Simulation summary

DFT-LDA gives HfPd3 [Pm-3m] a lowest optical phonon frequency at Γ (imaginary shown as negative) of 118.6 cm⁻¹.

DFT (PBEsol) gives BeCu2Br3Cl [Cm] a hole effective mass (harmonic mean over directions) of 1.204 m_0, a shear modulus (VRH average) of 13.57 GPa, an isotropic Young's modulus in the Voigt–Reuss–Hill (VRH) scheme of 35.45 GPa, a highest phonon frequency at q = 0 for the cell used in the calculation of 522.6 cm⁻¹, a mixing energy relative to BeCu2Cl4 and BeCu2Br4 in the I-42m structure of 2.471 meV atom⁻¹ and a polycrystalline Poisson's ratio ν (Hill average) of 0.306.

DFT (r2SCAN) predicts that YRuIr [Imma] (+3% biaxial strain in the (001) plane, other dimensions held) has an average nearest-neighbor distance of 2.833 angstrom, a shortest Ir–neighbor distance in the first coordination shell of 2.710 angstrom and a d_max from Ir to its first coordination shell of 2.783 angstrom.

DFT (r2SCAN) gives Cs3KAu2AsP [Pm] (-1% biaxial strain in the (001) plane) a mean atomic volume of 34.4 Å^3/atom.

DFT (r2SCAN) predicts that Co3Ag2Ni3 [P3m1] has a near-Fermi-level density of states (DOS, window half-width ≈ 0.2 eV) of 0.926 states/eV per atom, a spin polarization near EF of -69.87 % and a largest local magnetic moment (spin contribution) of 2.069 μ_B.

DFT (PBEsol) gives Lu4SiGe3O14 [R-3m] a mean atomic volume of 10.5 Å^3/atom.

rigid-ion Morse (force field) predicts that ilmenite-type MgGeO3 (+3% biaxial strain in the (10-10) plane) has a lowest optical phonon frequency at Γ (imaginary shown as negative) of 177.8 cm⁻¹.

PET-OMAD-S (machine-learned potential) predicts that Ti2MoRu [Fm-3m] has a polycrystalline longitudinal sound velocity of 5.593 km s⁻¹, a S-wave velocity of the polycrystalline material of 2.572 km s⁻¹ and a ΘD (elastic) of 352.8 K.